DFT results

silver thiophosphate (Pmn2₁) | r2SCAN | longest P bond length in the first coordination shell: 2.066 angstrom
maricite NaMnPO4 (Pnma), -1.5% biaxial strain in the (100) plane | r2SCAN (remark: not the ground state) | longest P bond length in the first coordination shell: 1.556 angstrom | (100) out-of-plane strain: 1.609 %
In₄PO₄I (C2/m), +1% uniaxial strain along [100] | r2SCAN | longest P bond length in the first coordination shell: 2.646 angstrom | mean transverse normal strain: -0.322 %
MnPS3 (C2/m), +1.5% uniaxial strain along [010] | rev-vdW-DF2 | longest P bond length in the first coordination shell: 2.208 angstrom | mean transverse normal strain: -0.366 %
Nb₂AsP (Imm2), -1.5% biaxial strain in the (001) plane | PBEsol | longest P bond length in the first coordination shell: 2.525 angstrom | (001) out-of-plane strain: 1.572 %
Ga₃AlP₃As (Cm), +1.5% biaxial strain in the (001) plane | PBE | longest P bond length in the first coordination shell: 2.421 angstrom | (001) out-of-plane strain: -1.020 %
In₄PBi₃ (Amm2), -0.5% uniaxial strain along [010] | LDA | longest P bond length in the first coordination shell: 2.974 angstrom | mean transverse normal strain: 0.239 %
Ga4N2PAs (Pm), +2.4% biaxial strain in the (010) plane | PBEsol | longest P bond length in the first coordination shell: 2.439 angstrom | (010) out-of-plane strain: -1.867 %
phosphorus (Cmce), -0.5% biaxial strain in the (010) plane | PBE+D3(BJ) | longest P bond length in the first coordination shell: 2.254 angstrom | (010) out-of-plane strain: 0.033 %
CuInPCl (I2₁2₁2₁), +1% biaxial strain in the (001) plane | PBEsol | longest P bond length in the first coordination shell: 2.477 angstrom
MnZnPI (Cm), +2.25% biaxial strain in the (010) plane | PBE | longest P bond length in the first coordination shell: 2.424 angstrom | (010) out-of-plane strain: -1.262 %
Zr₇P₄O₈ (P-1), +1% uniaxial strain along [010] | r2SCAN | longest P bond length in the first coordination shell: 2.739 angstrom | mean transverse normal strain: -0.304 %
Ni₂PAsSe₆ (Cm), -3.6% biaxial strain in the (001) plane | rev-vdW-DF2 | longest P bond length in the first coordination shell: 2.518 angstrom | (001) out-of-plane strain: 2.572 %
TaReMo₂P₄ (Pmm2) | PBE | longest P bond length in the first coordination shell: 2.521 angstrom
Ga₂Al₂PAs₃ (Cm), -2% uniaxial strain along [100] | PBEsol | longest P bond length in the first coordination shell: 2.392 angstrom | mean transverse normal strain: 0.438 %
Al₄P₃As (Amm2), +2.4% uniaxial strain along [010] | r2SCAN | longest P bond length in the first coordination shell: 2.413 angstrom | mean transverse normal strain: -0.604 %